r2SCAN+rVV10 gives triclinic gadolinium vanadium telluride (GdV₃Te₆) in P1̄, #2 a largest atomic moment of 7.05 μB, a magnetisation of 0.53 T, a size of the spin polarisation at Fermi level of 83 % and a lead of parallel spins over the best other order of 7 meV per magnetic atom.

r2SCAN+U predicts that Ar2SrMoF6 in Fm-3m (remark: the magnetic order is undecided) has a largest atomic moment of 1.11 μB, a magnetisation of 0.00 T and a lead of parallel spins over the best other order of 0.0 meV per magnetic atom.

r2SCAN+rVV10 predicts that monoclinic gadolinium zinc iodide (GdZnI₅) in C2/m, #12 has a largest atomic moment of 7.01 μB, a magnetisation of 0.00 T and a lead of parallel spins over the best other order of -1 meV per magnetic atom.

DFT (PBE) predicts that LaFe2O3N in P6322 has a largest atomic moment of 2.64 μB, a magnetisation of 0.00 T and a lead of parallel spins over the best other order of -554 meV per magnetic atom.